Simulation summary

When an unsupported (111) film with a thickness of 1.82 nm, made of molybdenum [Im-3m, #229] (20 atomic layers) is calculated with r2SCAN, the relaxed interlayer spacing (layers 1 and 2 from the top) is 0.728 Å, the relaxed interlayer spacing (layers 2 and 3 from the top) is 0.702 Å and the relaxed interlayer spacing (layers 3 and 4 from the top) is 1.025 Å.
When an unsupported (111) film with a thickness of 2.2 nm, made of rhodium metal [Fm-3m, #225] (10 atomic layers) is calculated with r2SCAN (remark: magnetic here, unlike the bulk, perhaps spuriously), the relaxed interlayer spacing (layers 1 and 2 from the top) is 2.155 Å, the relaxed interlayer spacing (layers 2 and 3 from the top) is 2.180 Å and the relaxed interlayer spacing (layers 3 and 4 from the top) is 2.205 Å.
We ran r2SCAN on a free-standing 4.05 nm thick (110) film of NiAl [Pm-3m] (20 atomic layers) and found that its relaxed interlayer spacing (layers 1 and 2 from the top) is 2.017 Å, its relaxed interlayer spacing (layers 2 and 3 from the top) is 2.015 Å and its relaxed interlayer spacing (layers 3 and 4 from the top) is 2.028 Å.
When an unsupported (11-20) film with a thickness of 0.68 nm, made of ruthenium metal [P63/mmc, #194] (5 atomic layers) is calculated with r2SCAN (remark: magnetic here, unlike the bulk, perhaps spuriously), the relaxed interlayer spacing (layers 1 and 2 from the top) is 1.240 Å, the relaxed interlayer spacing (layers 2 and 3 from the top) is 1.362 Å and the relaxed interlayer spacing (layers 3 and 4 from the top) is 1.362 Å.
When an unsupported (110) film with a thickness of 0.72 nm, made of scandium trialuminide [Pm-3m, #221] (5 atomic layers, both faces Al-terminated, with 4.2 Cl atoms/nm² adsorbed in an ordered layer on the top face) is calculated with r2SCAN, the relaxed interlayer spacing (layers 1 and 2 from the top) is 1.385 Å, the relaxed interlayer spacing (layers 2 and 3 from the top) is 1.500 Å and the relaxed interlayer spacing (layers 3 and 4 from the top) is 1.504 Å.
We ran r2SCAN on an unsupported (111) film with a thickness of 1.11 nm, made of iridium [Fm-3m, #225] (5 atomic layers) and found that its relaxed interlayer spacing (layers 1 and 2 from the top) is 2.174 Å, its relaxed interlayer spacing (layers 2 and 3 from the top) is 2.222 Å and its relaxed interlayer spacing (layers 3 and 4 from the top) is 2.222 Å.